First-principles data

r²SCAN+rVV10 gives Ra3TiS5 (space group I4/mcm) (temperature: 300 K) a cubic anharmonic force as a percentage of the harmonic force at classical thermal displacements of 18, a percent of heat-carrying phonon scattering due to four-phonon processes of 12 and a coherence contribution to lattice thermal conductivity in percent of 18. DFT-r2SCAN predicts that La2Be2O5 (space group C2/c) (temperature: 600 K) has an a-axis lattice thermal conductivity of 1.9 W/m·K, a b-axis lattice thermal conductivity of 1.8 W/m·K and a κL along c of 1.9 W/m·K. DFT-HSE06 predicts that Nd(ClO4)3 (space group P63/m) has an electronic dielectric constant of 2.47, a real part of the refractive index of 1.57, an optical anisotropy Δn of 0.038, a normal-incidence reflectivity from ε∞ of 0.049 and an optical polarizability of 17.3 Å³ per formula unit. HSE06 + spin-orbit coupling predicts that p-type carriers in PbZr3O4F6 (space group Fm-3m) has a largest ratio of power factor to scattering time at room temperature of 3.7 ×10¹⁰ W/(m K² s), a largest ratio of power factor to scattering time at 600 K of 10 ×10¹⁰ W/(m K² s) and a largest ratio of power factor to scattering time at 900 K of 19 ×10¹⁰ W/(m K² s). r²SCAN+rVV10 gives Sn2Se3 (space group Cc) a centroid of the Sn-projected phonon DOS of 114 cm⁻¹ and a centroid of the Se-projected phonon DOS of 122 cm⁻¹. DFT-r2SCAN gives CuSnF6 (space group C2/c) a mean onsite force constant of the copper atoms of 216 N/m, a mean onsite force constant of the tin atoms of 540 N/m and a mean onsite force constant of the fluorine atoms of 137 N/m. r²SCAN+rVV10 predicts that ordered Rb1.5K0.5NaBi (space group P3m1) has a frequency of the highest phonon mode of 151 cm⁻¹, a zone-center wavenumber νLO of the highest longitudinal mode of 151 cm⁻¹, a first moment of the normalized phonon density of states of 80 cm⁻¹, a TD derived from the average phonon frequency of 153 K, a largest phonon band gap of 18 cm⁻¹ and a zero-point energy correction of 14.8 meV atom⁻¹. DFT-r2SCAN predicts that Sr2ZnMnO2S2 (space group P3m1) has a mean onsite force constant of the strontium atoms of 119 N/m, a mean onsite force constant of the zinc atoms of 125 N/m, a mean onsite force constant of the manganese atoms of 140 N/m, a mean onsite force constant of the oxygen atoms of 156 N/m and a mean onsite force constant of the sulfur atoms of 104 N/m. DFT-r2SCAN predicts that Ga3O3(PO4) (space group R3m) has a vibrational free energy F_vib at T = 50 K of 84 meV atom⁻¹, a vibrational free energy F_vib at T = 100 K of 83 meV atom⁻¹, a vibrational free energy F_vib at T = 200 K of 75 meV atom⁻¹, a vibrational free energy F_vib at T = 298 K of 61 meV atom⁻¹, a vibrational free energy F_vib at T = 600 K of -14 meV atom⁻¹ and a vibrational free energy F_vib at T = 1000 K of -167 meV atom⁻¹. DFT-r2SCAN gives Mg2HfO4 (space group Fd-3m) (temperature: 600 K) a median phonon MFP for thermal transport of 60 nm, a median velocity of the phonons responsible for heat conduction of 3.6 km/s and a median lifetime of heat-carrying phonons of 13 ps. DFT-r2SCAN predicts that InSbS4 (space group Imma) (temperature: 300 K) has a cubic anharmonic force as a percentage of the harmonic force at classical thermal displacements of 17, a percent of heat-carrying phonon scattering due to four-phonon processes of 4 and a coherence contribution to lattice thermal conductivity in percent of 5. PBEsol + spin-orbit coupling gives ordered Hf0.125Ti0.875N (space group Fm-3m) a phonon cutoff energy of 83 meV. r²SCAN+U+rVV10 and HSE06 predicts that NiMn5O12 (space group C2/m) has a frequency of the strongest IR mode of 479 cm⁻¹, an IIR of the strongest band of 5162 km/mol, a total infrared absorption intensity of 17933 km/mol and a highest polar longitudinal optical phonon frequency of 717 cm⁻¹. r²SCAN+rVV10 and r²SCAN gives Ag2MgSnSe4 (space group I-4) (remark: signs depend on the cell's orientation) an e14 of 0.33 C m⁻², an e15 of -0.03 C m⁻², an e31 of -0.01 C m⁻² and an e36 of 0.19 C m⁻². r²SCAN + spin-orbit coupling gives n-type carriers in Cu2GeO3 (space group Cc) (remark: The undoped crystal's own electrons and holes change the coefficient by 10 μV/K or more up to 10¹⁸ per cm³ at 300 K, up to 10¹⁹ at 600 K and up to 10²⁰ at 900 K, and the second set's often at heavier doping and lower temperature too. Those values hang on the gap, and on giving electrons and holes the same relaxation time. r2SCAN usually makes a gap too narrow. HSE06 gives these bands a gap of 1.53 eV) a S at carrier concentration 1e+18 cm⁻³ and T = 600 K of -246 uV/K, a S at carrier concentration 1e+19 cm⁻³ and T = 600 K of -260 uV/K, a S at carrier concentration 1e+20 cm⁻³ and T = 600 K of -159 uV/K and a S at carrier concentration 1e+21 cm⁻³ and T = 600 K of -43 uV/K. r²SCAN+U predicts that NiFeO(PO4) (space group Pnma) (remark: without LO-TO splitting) has an ω_max(Γ) of 1123 cm⁻¹. DFT-r2SCAN predicts that Sr3P3N7 (space group P2/c) (temperature: 600 K) has a cubic anharmonic force as a percentage of the harmonic force at classical thermal displacements of 18, a percent of heat-carrying phonon scattering due to four-phonon processes of 13 and a coherence contribution to lattice thermal conductivity in percent of 17. r²SCAN + spin-orbit coupling predicts that n-type carriers in ordered AlSb0.5P0.5 (space group I-42d) has a largest ratio of power factor to scattering time at room temperature of 8.5 ×10¹⁰ W/(m K² s), a largest ratio of power factor to scattering time at 600 K of 24 ×10¹⁰ W/(m K² s) and a largest ratio of power factor to scattering time at 900 K of 44 ×10¹⁰ W/(m K² s). r²SCAN+rVV10 predicts that In2GeTe4 (space group I-4) has a shortest In–Te bond length of 2.81 Å and a shortest Ge–Te bond length of 2.91 Å. r²SCAN+rVV10 and r²SCAN predicts that Nb3TeI7 (space group P3m1) has a conduction-band Fröhlich electron–phonon coupling constant of 0.447, an electron polaron binding energy of 7.7 meV, a m*_pol (electron) of 1.0 m_0, a Fröhlich α (holes) of 0.731, an E_bind of the hole polaron of 13 meV and a hole-polaron mass m_pol of 3.0 m_0. DFT-r2SCAN predicts that ordered ZnTe0.125Se0.875 (space group F-43m) has an average linear thermal expansion coefficient at 1000 K of 8.9 ×10⁻⁶ K⁻¹ and an average linear thermal expansion coefficient at 1300 K of 8.9 ×10⁻⁶ K⁻¹. DFT-r2SCAN predicts that beta-AgVO3 (space group Cm) (temperature: 300 K) has a median phonon MFP for thermal transport of 1.6 nm, a median velocity of the phonons responsible for heat conduction of 2.1 km/s and a median lifetime of heat-carrying phonons of 0.40 ps. r²SCAN+rVV10 predicts that In5As3S3 (space group Pmm2) (temperature: 600 K) has a median phonon MFP for thermal transport of 31 nm, a median velocity of the phonons responsible for heat conduction of 1.7 km/s and a median lifetime of heat-carrying phonons of 16 ps. r²SCAN+rVV10 predicts that AgGaSiSe4 (space group I-4) (remark: without LO-TO splitting) has an ω_max(Γ) of 423 cm⁻¹.